r2SCAN + Landauer transport run on O-doped (10-12)[1-210] symmetric tilt grain boundary in hcp Ru, interstitial occupancy, solute areal density of 1.46×10¹⁴ cm⁻² (remark: this method missed its lab check on pure metals' clean boundaries; may not be converged) finished: additional specific resistance due to the solute = 0.012 fΩ m², RA product = 0.556 fΩ m², mean reflection coefficient for electrons = 49.2 %, area-normalized Landauer conductance = 0.8854 ×10¹⁵ S/m²
PBEsol + Landauer transport run on carbon at a Σ3 (112)[1-10] symmetrical tilt grain boundary in face-centered cubic rhodium, interstitial occupancy, solute areal density of 2.83×10¹⁴ cm⁻² (remark: the same calculation in r2SCAN missed its lab check on pure metals' clean boundaries; may not be converged) finished: additional specific resistance due to the solute = 0.005 fΩ m², RA product = 0.390 fΩ m², mean reflection coefficient for electrons = 47.3 %, area-normalized Landauer conductance = 1.211 ×10¹⁵ S/m²
r2SCAN + Landauer transport run on C at the Σ5 (210)[001] symmetric tilt grain boundary of Cu (fcc), interstitial occupancy, solute areal density of 7.0×10¹⁴ cm⁻² (remark: this method missed its lab check on pure metals' clean boundaries) finished: additional specific resistance due to the solute = 0.495 fΩ m², RA product = 0.637 fΩ m², mean reflection coefficient for electrons = 42.4 %, area-normalized Landauer conductance = 0.6658 ×10¹⁵ S/m²
LAK + Landauer transport run on bcc Mo asymmetric Σ27 35.4° (1 -4 1)/(-11 -4 5) grain boundary with interstitial O, site no. 74 of 87 in order of increasing energy from a machine-learning potential, 0.79 solutes per nm² (remark: the same calculation in r2SCAN missed its lab check on pure metals' clean boundaries) finished: additional specific resistance due to the solute = 0.065 fΩ m², RA product = 1.06 fΩ m², average reflection probability R for electrons incident from the (1 -4 1) grain = 55.9 %, average reflection probability R for electrons incident from the (-11 -4 5) grain = 55.1 %, area-normalized Landauer conductance = 0.5229 ×10¹⁵ S/m²
PBEsol + Landauer transport run on interstitial N solute at the θ-CuAl2 symmetric tilt grain boundary with boundary plane (101) and tilt axis [010], 1.08 solutes per nm² of boundary (remark: the same calculation in r2SCAN missed its lab check on pure metals' clean boundaries; a lower structure of the clean boundary exists; may not be converged) finished: additional specific resistance due to the solute = 0.034 fΩ m², RA product = 0.672 fΩ m², mean reflection coefficient for electrons = 40.5 %, area-normalized Landauer conductance = 0.6022 ×10¹⁵ S/m²
LAK + Landauer transport run on P on the Al site at the Σ5 (310)[001] symmetric tilt grain boundary of L1_2 Al3Sc, 0.95 solutes per nm² of boundary (remark: the same calculation in r2SCAN missed its lab check on pure metals' clean boundaries; may not be converged) finished: additional specific resistance due to the solute = 0.23 fΩ m², RA product = 2.04 fΩ m², mean reflection coefficient for electrons = 54.0 %, area-normalized Landauer conductance = 0.2653 ×10¹⁵ S/m²
r2SCAN + Landauer transport run on substitutional Si on the Al site at the Σ5(210)[001] symmetric tilt grain boundary of CsCl-type RuAl, 0.84 solutes per nm² of boundary (remark: this method missed its lab check on pure metals' clean boundaries; may not be converged) finished: additional specific resistance due to the solute = 0.11 fΩ m², RA product = 1.92 fΩ m², mean reflection coefficient for electrons = 71.9 %, area-normalized Landauer conductance = 0.3752 ×10¹⁵ S/m²
PBEsol + Landauer transport run on Mg substituting for Al at the Σ3 (112)[1-10] symmetric tilt grain boundary in CsCl-type NiAl, 1.24 solutes per nm² of boundary (remark: the same calculation in r2SCAN missed its lab check on pure metals' clean boundaries; may not be converged) finished: additional specific resistance due to the solute = 0.010 fΩ m², RA product = 0.290 fΩ m², mean reflection coefficient for electrons = 23.4 %, area-normalized Landauer conductance = 0.8056 ×10¹⁵ S/m²
PBEsol + Landauer transport run on Ta at the Σ11 (113)[1-10] symmetric tilt grain boundary in fcc Ir, substituting for Ir, 2.72 solute atoms per nm² (remark: the same calculation in r2SCAN missed its lab check on pure metals' clean boundaries; may not be converged) finished: additional specific resistance due to the solute = 0.147 fΩ m², RA product = 0.425 fΩ m², mean reflection coefficient for electrons = 46.6 %, area-normalized Landauer conductance = 1.095 ×10¹⁵ S/m²
PBEsol + Landauer transport run on O interstitial at the (011) twin boundary of MnP-type NiSi, 1.51 solutes per nm² of boundary (remark: the same calculation in r2SCAN missed its lab check on pure metals' clean boundaries; may not be converged) finished: additional specific resistance due to the solute = -0.12 fΩ m², RA product = 1.66 fΩ m², mean reflection coefficient for electrons = 48.7 %, area-normalized Landauer conductance = 0.2927 ×10¹⁵ S/m²